Computed values

O vacancy close to the GaN(1-100)/SiO2 interface, 0.7 Å into the amorphous SiO2 from interface 1, at a site bonded to 1 Ga + 1 Si, Fermi level at the VBM of GaN, against O2 molecules by r2SCAN meta-GGA (remark: one site in one model; not checked against measurements) → ΔEf, charge state +2 3.71 eV, ΔEf, charge state +1 3.46 eV, ΔEf, charge state 0 4.12 eV
orthorhombic titanium disilicide [Cmcm, orthorhombic], C49 structure, axes a < c < b, in shear on (010) along [100], other stresses relaxed by r2SCAN meta-GGA (remark: not checked against measurements; approximate; only a few wavevectors were tested) → critical true stress σc (elastic instability occurs first) 16.8 GPa, engineering shear strain at which the crystal first becomes unstable 19.8 %
extra La atom in borosilicate glass with four B to 15 Si, charge +3, mean over cells' lowest sites by r2SCAN meta-GGA (remark: this method missed its lab check; the glass is a bond-switching model) → shortest La–X distance (X = any atom) 2.51 Å
adsorbed Al(C2H5)2I → adsorbed Al(C2H5)2 + adsorbed I on η2-CuAl(001) with Al/Cu termination, lattice axes labelled so that b < c < a by harmonic transition-state theory on rev-vdW-DF2 (remark: this method missed its lab check on barriers; the saddle has no imaginary mode on a rigid slab) → 200 °C forward rate constant, log10(k/s⁻¹) 8.7, 300 °C forward rate constant, log10(k/s⁻¹) 9.5, 400 °C forward rate constant, log10(k/s⁻¹) 10.0, log₁₀(k_−1/s⁻¹), reverse step, per site with θ = 1 for each reacting adsorbate, T = 300 °C 9.7, common logarithm of the reaction probability per molecule striking the surface from the gas at 300 °C 0.0
cubic niobium [Im-3m, cubic], Ir diffusion by exchange with a vacancy, on Nb's site, paired with a vacancy of Nb by optB86b-vdW on r²SCAN geometries (remark: not checked against measurements) → migration barrier in all three dimensions 1.87 eV, highest saddle-point energy for solute jumps, relative to the most stable solute–vacancy pair 1.87 eV, Eb(solute–vacancy), with Eb > 0 for attraction 0.24 eV
clean α-Al2O3(1-102) surface, ordered monolayer of the thiol C6H6S (R-SH → RS* + H*, R = phenyl, H* on a surface anion), 4.11 molecules per nm², 2 per cell by BEEF-vdW on rev-vdW-DF2 geometries (remark: this kind of calculation missed its lab check; such changes were mostly too negative) → ΔΦ (vacuum level shift, no band bending) 0.43 eV
gaseous La(NEtMe)(OH), name: (ethylmethylamido)(hydroxo)lanthanum by ωB97M-V//ωB97X-D3(BJ) (remark: not checked against measurements) → adiabatic ionization energy 4.56 eV
wurtzite AlN [P63mc], B on Al's site next to interstitial N, charge +2, Cs symmetry, local vibrational mode: the highest of 5, shared by the defect's N and B by PBEsol at r²SCAN's lattice → ν_harm 1340 cm⁻¹